[ωB97M-V//ωB97X-D3(BJ)] gaseous Pd(NH2)(hfac), name: amido(hexafluoroacetylacetonato)palladium: N 2p weight in the excess-electron MO of the relaxed anion = 52 %, Pd 4d weight in the excess-electron MO of the relaxed anion = 34 %, O 2p weight in the excess-electron MO of the relaxed anion = 4 %, fraction of the relaxed anion's excess-electron orbital outside the occupied free-atom shells = 5 %, RMS radius of the excess-electron orbital in the relaxed anion = 1.7 Å